First-principles data

## Al$_{2}$B$_{2}$N$_{3}$P [#187]
HSE03 results
computed lowest direct band-gap energy E$_{dir}$: 1.159 eV

## Ag2TaNbO6 [R3]
HSE06@PBE results
computed lowest direct band-gap energy E$_{dir}$: 4.069 eV

## SrAl$_{2}$TiO$_{6}$ (strontium aluminum titanium oxide) [#121]
GW (G0W0 from PBE) results
computed lowest direct band-gap energy E$_{dir}$: 3.112 eV

## HfSiO4 [P-3m1], at 0.5 GPa
HSE06@PBE results
computed lowest direct band-gap energy E$_{dir}$: 5.450 eV

## tetragonal BaO2 [I4/mmm], -1.5% uniaxial strain along [110]
HSE06@PBE results
computed lowest direct band-gap energy E$_{dir}$: 3.914 eV

## B$_{6}$N$_{5}$As [#8]
LDA results
computed lowest direct band-gap energy E$_{dir}$: 1.345 eV

## In$_{8}$Te$_{3}$Se$_{3}$S$_{2}$ [#6]
PBE+D3(BJ) results
computed lowest direct band-gap energy E$_{dir}$: 0.187 eV

## CaPbTi2O6 [Pmm2], -2.25% uniaxial strain along [010]
PBEsol results
computed lowest direct band-gap energy E$_{dir}$: 2.848 eV

## NaLaHfSnO$_{6}$ [#82], +1.6% uniaxial strain along [110], other dimensions held
PBE0@PBE results
computed lowest direct band-gap energy E$_{dir}$: 6.745 eV

## Cd$_{2}$Zn$_{2}$S$_{3}$Se [#160], -1.5% uniaxial strain along [0001]
r2SCANh results
computed lowest direct band-gap energy E$_{dir}$: 1.626 eV

## LuTlPI [#160], -3.6% biaxial strain in the (0001) plane
PBE+D3(BJ) results
computed lowest direct band-gap energy E$_{dir}$: 2.387 eV

## GeSi$_{9}$ [#160], +3% biaxial strain in the (0001) plane, other dimensions held
PBEsol results
computed lowest direct band-gap energy E$_{dir}$: 0.807 eV

## Ge4SSe2Te [Pm], -0.75% uniaxial strain along [010]
LDA results
computed lowest direct band-gap energy E$_{dir}$: 0.606 eV

## Mg8S5Se3 [P3m1]
HSE06@PBE results
computed lowest direct band-gap energy E$_{dir}$: 3.629 eV

## aluminium tantalate [#115]
r²SCAN results
computed lowest direct band-gap energy E$_{dir}$: 3.396 eV

## Zn$_{6}$S$_{5}$Se [#156]
HSE06@PBE results
computed lowest direct band-gap energy E$_{dir}$: 2.948 eV